formula	case	method	remark	¹⁷O C_Q [MHz]	η_Q
InGaZnO₄ (amorphous, low density, 4.75 g/cm³)	O atom (bonded to 1 In and 2 Zn; 3.30 Å from the defect) at an O vacancy (charge 0; the missing O was bonded to 3 In and 1 Ga; nearest metals In at 1.6 Å, In at 2.2 Å, In at 2.5 Å, Ga at 2.6 Å and Zn at 3.4 Å)	DFT-r2SCAN	such values missed their lab check; a learned potential made the glass	4.95	0.62